First-principles data

trigonal Al4Te2SeS (P3m1), on the lattice of Ga4Te2SeS by PBE+D3(BJ) → avg. NN distance rNN 2.520 Å, Al-site bond length averaged over the 4 nearest neighbours 2.543 Å
monoclinic Ta5NbV2C8 (P2/m), +1.5% uniaxial strain along [100], other dimensions held by r2SCAN → avg. NN distance rNN 2.188 Å, distance from niobium to the closest atom in its first coordination shell 2.208 Å, first-shell Nb bond distance (max.) 2.233 Å
tetragonal YNbO4 (P-4m2), on the lattice of ScNbO4 by PBEsol → avg. NN distance rNN 2.078 Å, Y-site bond length averaged over the 4 nearest neighbours 2.145 Å
NbGe2Sb (P3m1), on the lattice of VGe2Sb by r2SCAN+D3(BJ) → avg. NN distance rNN 2.633 Å, avg. 1NN shell distance (Nb site) 2.712 Å
rhombohedral ZnCdGaSc3O8 (R3m), on the lattice of ZnCdGaAl3O8 by r2SCAN → avg. NN distance rNN 1.926 Å, Sc-site bond length averaged over the 6 nearest neighbours 2.010 Å
CrSSe, 2D sheet by PBE → avg. NN distance rNN 2.386 Å, thickness between the outermost atoms 2.854 Å, lattice parameter a 3.379 Å, Cr-site bond length averaged over the 6 nearest neighbours 2.422 Å
HfGeSi2O8 (Imm2), +2% biaxial strain in the (001) plane, other dimensions held by PBEsol → avg. NN distance rNN 1.826 Å, distance from silicon to the closest atom in its first coordination shell 1.763 Å, first-shell Si bond distance (max.) 2.061 Å
hexagonal GeZrN2 (P-6m2) by PBEsol (remark: doubtful) → avg. NN distance rNN 2.274 Å